First-principles data

compound; space group; case; theory; remark; surface energy [J/m^2]
MnGe4Se5 (110) surface; I4, no. 79; 12.3 Å slab; optPBE-vdW; doubtful: it includes the strain energy of another functional's geometry; 0.4
AgPt2 (100) surface; P21/m, no. 11; 8.1 Å slab; DFT (LDA); doubtful: it includes the strain energy of another functional's geometry; 1.7
MnFeNi2; R3m; (11-20) surface, 7.3 Å film; DFT (r2SCAN); doubtful; 2.0
tetragonal TaAgO3 (101) surface; -; 9.6 Å slab; SCAN+rVV10; doubtful: it includes the strain energy of another functional's geometry; 1.1
Ni4YAs2 (001) surface; P42/mnm, no. 136; 7.5 Å slab; SOGGA; doubtful: it includes the strain energy of another functional's geometry; 1.9
vacancy-ordered double perovskite ZrRb2Cl6 (111) surface; -; 5.8 Å slab; hybrid DFT (HSE06); -; 0.1
ZrTi2GeO8; Cmm2; (100) surface, 9.7 Å film; rigid-ion Morse (force field); -; 1.9
Zn3RuHf4 (110) surface; P4/mmm, no. 123; 4.6 Å slab; DFT (r2SCAN); -; 1.9
PdSmP (11-20) surface; P63/mmc, no. 194; 8.3 Å slab; MACE-MPA-0 (machine-learned potential); -; 1.3
HCoO2 (11-20) surface; R-3m, no. 166; 11.4 Å slab; PBEsol+U; doubtful: it includes the strain energy of another functional's geometry; 5.0
CuPd2Hf (110) surface; P4/mmm, no. 123; 9.4 Å slab; hybrid DFT (HSE06); doubtful: it includes the strain energy of another functional's geometry; 1.5
AgTeF6 (110) surface; Fm-3m, no. 225; 9.1 Å slab; hybrid DFT (HSE06); doubtful: it includes the strain energy of another functional's geometry; 0.1